DFT results

MgS2 in R-3m, #166 | r2SCAN | energy of formation: -1.00 eV/atom